Computed values

formula; symmetry; system; functional; volume per atom [Å3/atom]
cubic Na2TaNbO6; Fm-3m, #225; external pressure of 12 GPa; DFT (PBEsol); 11.6